Relaxed structures from a DFT study of one Ga atom on free-standing monolayer 1H-MoS2 with three empty S columns about one ring

They can include metastable forms and reference structures, such as a clean host or a free molecule. Learned potentials proposed many of the starting structures, and made any amorphous part.

A slab (GaMo27S48, net moment 1 μB), relaxed in r2SCAN+rVV10:
76
Lattice="14.2758 8.2421 0 -14.2758 8.2421 0 0 0 17" pbc="T T F"
S -0.035 3.313 6.641
S 11.368 6.583 6.64
S -3.155 3.549 6.653
S 3.119 3.497 6.676
S -1.583 6.306 6.668
S 1.568 6.279 6.669
S -7.989 6.422 6.661
S -4.765 6.389 6.656
S 4.756 6.359 6.661
S 8.004 6.428 6.667
S -9.628 9.142 6.663
S -0.001 9.118 6.662
S 3.146 9.124 6.662
S 6.341 9.142 6.656
S -6.347 9.165 6.661
S -3.147 9.153 6.661
S 9.604 9.167 6.653
S -7.916 11.894 6.662
S 4.701 11.917 6.662
S 7.907 11.897 6.656
S -4.673 11.955 6.669
S -1.488 12.003 6.676
S 1.526 11.977 6.664
S 2.955 14.757 6.662
Mo -0.236 1.563 8.211
Mo -1.578 4.422 8.208
Mo 1.538 4.393 8.209
Mo -4.766 4.545 8.206
Mo 4.744 4.516 8.209
Mo -0.004 7.248 8.207
Mo -9.612 7.326 8.214
Mo -6.364 7.321 8.207
Mo -3.164 7.288 8.208
Mo 3.154 7.26 8.209
Mo 6.363 7.306 8.208
Mo 9.637 7.365 8.208
Mo 12.783 7.63 8.211
Mo -11.236 9.908 8.21
Mo 11.186 10.003 8.213
Mo -7.957 10.06 8.209
Mo -4.729 10.09 8.208
Mo -1.558 10.086 8.209
Mo 1.566 10.07 8.209
Mo 4.735 10.06 8.207
Mo 7.937 10.065 8.207
Mo -6.298 12.831 8.207
Mo 6.306 12.822 8.206
Mo -3.055 12.924 8.209
Mo 3.106 12.871 8.214
Mo 0.058 12.987 8.21
Mo 1.494 15.602 8.259
S 3.118 3.499 9.736
S -1.584 6.306 9.748
S 1.567 6.279 9.747
S 8.003 6.428 9.748
S -4.673 11.955 9.747
S -1.49 12.003 9.736
S -0.044 3.32 9.775
S -3.159 3.56 9.759
S -7.982 6.419 9.756
S -4.766 6.388 9.757
S 4.757 6.36 9.756
S 11.358 6.588 9.776
S -9.621 9.141 9.755
S -0.001 9.116 9.754
S 3.147 9.123 9.754
S 6.342 9.143 9.757
S -6.346 9.165 9.754
S -3.148 9.151 9.756
S 9.593 9.165 9.759
S -7.913 11.894 9.754
S 4.707 11.913 9.756
S 7.907 11.898 9.754
S 1.53 11.971 9.755
S 3.005 14.728 9.809
Ga 0.145 16.381 10.36

A slab (GaMo27S48, net moment 1 μB), relaxed in r2SCAN+rVV10:
76
Lattice="14.2758 8.2421 0 -14.2758 8.2421 0 0 0 17" pbc="T T F"
S 0.082 3.381 6.932
S 3.183 3.639 6.915
S -3.174 3.66 6.931
S 6.373 3.682 6.941
S -4.796 6.421 6.948
S 1.601 6.381 6.932
S 4.792 6.433 6.936
S -11.36 6.56 6.937
S -3.175 9.117 6.935
S -0.002 9.124 6.941
S -9.635 9.191 6.943
S -6.378 9.167 6.943
S 3.147 9.183 6.943
S 6.316 9.185 6.948
S 9.519 9.162 6.931
S -4.727 11.906 6.931
S -1.562 11.906 6.913
S 1.498 11.992 6.943
S -2.889 14.721 6.929
S -6.393 3.691 6.963
S -1.569 6.299 6.963
S -8.037 6.459 6.973
S 8.036 6.451 6.962
S 4.663 11.974 6.974
Mo 0.542 1.684 8.482
Mo -3.274 1.89 8.491
Mo 3.06 1.885 8.497
Mo -1.553 4.423 8.504
Mo 1.62 4.535 8.48
Mo -8.003 4.621 8.511
Mo -4.773 4.596 8.492
Mo 4.79 4.598 8.487
Mo -6.396 7.346 8.504
Mo -3.175 7.283 8.495
Mo 0.012 7.276 8.49
Mo 3.18 7.331 8.49
Mo 6.38 7.35 8.494
Mo -12.839 7.426 8.509
Mo -9.661 7.403 8.515
Mo 9.669 7.376 8.503
Mo -1.588 10.036 8.486
Mo -7.967 10.095 8.495
Mo -4.758 10.064 8.49
Mo 1.549 10.095 8.495
Mo 4.715 10.109 8.504
Mo 7.909 10.078 8.492
Mo -6.295 12.835 8.489
Mo -3.119 12.812 8.478
Mo -0.108 12.893 8.495
Mo 3.033 12.909 8.515
Mo -1.186 15.169 8.475
Ga 12.886 9.038 9.833
S -6.383 3.685 10.045
S 6.372 3.688 10.04
S -1.564 6.309 10.028
S 1.602 6.376 10.04
S 4.788 6.427 10.046
S 8.03 6.442 10.027
S -8.029 6.464 10.046
S -3.172 9.124 10.045
S -0.008 9.123 10.04
S -6.374 9.178 10.05
S 3.14 9.174 10.05
S -4.721 11.909 10.04
S 4.663 11.965 10.046
S 0.13 3.418 10.062
S -3.176 3.642 10.07
S 3.179 3.653 10.059
S -4.789 6.416 10.052
S -11.35 6.555 10.087
S -9.637 9.212 10.063
S 6.325 9.182 10.052
S 9.532 9.171 10.069
S -1.577 11.905 10.059
S 1.478 11.984 10.061
S -2.893 14.663 10.058

A slab (GaMo27S48, net moment 1 μB), relaxed in r2SCAN+rVV10:
76
Lattice="14.2758 8.2421 0 -14.2758 8.2421 0 0 0 17" pbc="T T F"
S -6.354 3.674 6.832
S 6.352 3.674 6.832
S -7.926 6.432 6.819
S -4.721 6.385 6.841
S 4.719 6.385 6.841
S 7.924 6.432 6.819
S -11.24 6.553 6.817
S 11.238 6.553 6.818
S -9.564 9.181 6.822
S -6.309 9.175 6.831
S 6.307 9.175 6.831
S 9.562 9.18 6.822
S -4.691 11.956 6.846
S 4.689 11.956 6.846
S -0.001 3.295 6.883
S -3.127 3.526 6.854
S 3.125 3.526 6.854
S -1.562 6.29 6.881
S 1.56 6.29 6.881
S -0.001 9.137 6.877
S -3.125 9.156 6.86
S 3.123 9.156 6.859
S -1.506 12.017 6.882
S 1.503 12.018 6.882
Mo -1.564 4.401 8.426
Mo 1.562 4.401 8.426
Mo -4.745 4.542 8.394
Mo 4.743 4.542 8.394
Mo -7.953 4.605 8.378
Mo 7.951 4.605 8.378
Mo -6.321 7.329 8.381
Mo -3.142 7.286 8.407
Mo -0.001 7.258 8.42
Mo 3.14 7.287 8.407
Mo 6.319 7.329 8.381
Mo -9.52 7.361 8.371
Mo 9.517 7.361 8.371
Mo -12.537 7.66 8.424
Mo 12.535 7.659 8.425
Mo -11.149 9.948 8.408
Mo 11.147 9.947 8.408
Mo -7.914 10.086 8.38
Mo -4.72 10.097 8.392
Mo -1.563 10.107 8.416
Mo 1.561 10.107 8.415
Mo 4.718 10.097 8.392
Mo 7.912 10.085 8.38
Mo -3.108 12.927 8.4
Mo 3.106 12.927 8.4
Mo -0.002 13.001 8.427
Mo 0 1.582 8.473
S -7.928 6.435 9.93
S -4.744 6.384 9.946
S 4.742 6.384 9.946
S 7.926 6.435 9.93
S -9.531 9.166 9.941
S -6.32 9.172 9.934
S 6.318 9.172 9.934
S 9.529 9.166 9.942
S -7.911 11.913 9.931
S 7.909 11.913 9.931
S -4.71 11.96 9.933
S -1.53 12.028 9.945
S 1.527 12.028 9.945
S 4.708 11.96 9.932
S -0.001 3.329 10.007
S -3.155 3.529 9.956
S 3.153 3.529 9.957
S -1.575 6.299 9.957
S 1.573 6.299 9.957
S -11.161 6.578 9.967
S 11.158 6.578 9.968
S -0.001 9.141 9.961
S -3.145 9.158 9.952
S 3.143 9.158 9.951
Ga -0.001 15.903 10.183
